DFT results

r2SCAN predicts that a Ga atom (bonded to 4 O; 3.83 Å from the defect) at interstitial H (charge -1; as H on metal; nearest metals Ga at 1.7 Å, Zn at 1.8 Å, Ga at 2.5 Å, In at 2.9 Å and In at 3.2 Å) in amorphous phase of InGaZnO₄ (3 K/ps quench) (remark: not checked against measurements; a learned potential made the glass; usually not the lowest form at this charge; without the cell's charged background, about 0.2 eV higher per unit of positive charge; with the core hole its sign may differ) has an initial-state Ga 1s binding-energy shift (relative to its element's mean in the defect-free film) of -0.27 eV and an initial-state Ga 1s binding-energy shift (relative to the same atom without the defect) of -0.27 eV.